BaPdGe (P213), (110) surface, 14.3 Å film by DFT-HSE06 -> electronic density of states near the Fermi level (within about 0.2 eV) 0.265 states/eV per atom
trigonal ordered Zr0.5Ti0.5As(11-20) slab (P-3m1), d_slab = 5.5 Å by DFT (LDA) -> electronic density of states near the Fermi level (within about 0.2 eV) 0.619 states/eV per atom
CaCu2Al2 (P4/nmm), (100) surface, 4.1 Å film by DFT-r2SCAN -> mean nearest-neighbor separation 2.521 Å, slab thickness between the outermost nuclei 2.669 Å, minimum interatomic distance 2.416 Å
TiTa5Al2C4 (P3m1), Ga substituting for Al (next to 6 Al and 6 Ta), 1 in 8 by DFT-PBEsol -> electronic density of states near the Fermi level (within about 0.4 eV) 0.289 states/eV per atom
intermetallic Ba5ZnIn2, film, in (010) orientation,, ≈7-Å-thick layer with the outermost Ba substituted by La, indices in the ordered crystal's lattice basis by MS0 -> work function Φ 2.47 eV
CaRu2GeAs (I4mm), (100) surface, 8.4 Å film by DFT-r2SCAN -> work function Φ 4.20 eV
cubic intermetallic MgZrCo4 (F-43m), neutral vacancy on the cobalt sublattice (V_Co), supercell size: 24 atoms by DFT-HSE06 (remark: doubtful) -> total spin moment ms of the cell 22.92 μB
O3-nickel dioxide, atomically thin sheet, 1 ML by TASK -> me* 1.08 m₀
orthorhombic intermetallic Pd3Cu2In(0 1 0) slab (Cmmm), d_slab = 18.5 Å by OFR2 -> work function Φ 4.48 eV
AuAlS2 (P2/c), neutral S vacancy, 32-atom cell by DD-PBE0 -> theoretical largest gap near EF 1.884 eV, theoretical energy of the lowest unoccupied state relative to the highest occupied state 1.884 eV
trigonal KCdSbCl6(11-20) slab (P312), d_slab = 13.7 Å by optB86b-vdW -> ionisation energy 6.81 eV
trigonal Ba3BiAsS8 (P3m1) by LAK (remark: doubtful: the cell and its end members may not have kept one structure) -> Ba3As2S8–Ba3Bi2S8 mixing energy (P-3m1 endmembers as reference) 11.89 meV atom⁻¹
tetragonal chromium indium sulfide (Cr2InS4) (I41/amd), tin at the chromium position (Sn_Cr), on 1 of 8 sublattice sites by DFT-PBEsol -> electronic density of states near the Fermi level (within about 0.4 eV) 0.404 states/eV per atom, near-EF spin polarization 4.30 %, total spin moment ms of the cell 20.17 μB, largest on-site spin moment 2.864 μB
monoclinic scandium cobalt titanium silicide (ScCoTiSi2) (C2/m), (0 1 0) face, d_slab = 7.7 Å by HSE03 -> theoretical bandgap energy 0.00 eV
triclinic iron tantalum niobium sulfide (FeTaNbS6) (P1) by r2SCAN+D3(BJ) -> bulk modulus K 52 GPa
trigonal zirconium tantalum aluminum carbide (Zr3Ta2AlC2) (P3m1), zinc at the aluminum position (Zn_Al), on 1 of 4 sublattice sites by DFT-r2SCAN -> ΔE_sub 0.75 eV